DFT results

We ran r²SCAN+D3(BJ) on a Mg6Pt5Ag(001) slab (P2/m, monoclinic) (d_slab = 6.8 Å) and found that its work function φ is 4.26 eV.